Simulation summary

We ran r2SCAN+U on Ba3NiO4 [R-3] and found that its volume is 18.5 A^3/atom.
We ran DFT-r2SCAN on a dilute Pt solute in Hf3AlC [Cmcm] and found that its dissolution energy of platinum is -2.30 eV, its Pt solution enthalpy at saturation is 0.31 eV and its change in crystal volume on incorporating a single platinum impurity is -1.7 Å³.
When SnBr2F2 [C2/c] is calculated with DFT-HSE06, the calculated band gap is 3.69 eV.
When Cd3ZnO4 [Pmn2_1] is calculated with DFT-HSE06, the magnetization M is 0.00 Bohr magnetons per atom.
We ran DFT-r2SCAN on Cu2ZnSiTe4 [I-4] and found that its calculated density is 5.71 g cm⁻³ and its atomisation energy per atom is 3.11 eV/atom. When Cu2ZnSiTe4 (stannite, I-42m) is measured, the density is 5.77 g/cm³ (300 K, X-ray).
When a neutral silver vacancy (V_Ag) in Ag3Sn2Si3P6 [I-43m] (Ag-rich) is calculated with DFT-r2SCAN, the defect formation energy is 0.32 eV.
When Si2Se [Cmcm] is calculated with DFT-r2SCAN, the bulk modulus is 29 GPa.
When AgPbBr3 [Cmcm] is calculated with DFT-HSE06, the calculated band gap is 2.95 eV.
We ran band alignment in G0W0 (on r2SCAN's bands) on a (0001)-oriented surface of high-temperature hexagonal barium monoaluminate (remark: from the mean of two faces 1.0 eV apart; about 0.4 eV more on a face of like energy) and found that its ionisation energy of the most stable surface (G₀W₀) is 7.67 eV and its depth of the G0W0 quasiparticle conduction band edge below the vacuum level is 0.90 eV.
We ran r2SCAN+D4 on Lu2O2S [P-3m1] and found that its volume is 15.2 A^3/atom.
We ran r2SCAN+rVV10 on Hf4C3Sb [P63/mmc] and found that its rigidity modulus is 117 GPa and its E is 293 GPa.
When hexagonal InGaO3 is calculated with DFT-HSE06, the calculated minimum direct band gap is 3.51 eV. Experimentally, InGaO3 (β-Ga2O3 type, C2/m) has a band gap of 3.3 eV (approximate).